First-principles data

Crystal; Space group; System; Functional; Result; measured
MgAl2HfO6; No. 44; -; MACE-MPA-0 (machine-learned potential); volume 9.8 Å³ per atom; -
Pd; Fm-3m; -; DFT (PBEsol); bulk modulus 205 GPa; bulk modulus 189 GPa (fcc, 293 K, adiabatic)
Ca2NiMoO6; Fm-3m; -; DFT (PBEsol); net magnetic moment 0.20 μB per atom; -
NaFeN; No. 186; (10-10) in-plane biaxial strain of +0.5%; DFT (PBEsol); volume 12.5 Å³ per atom; -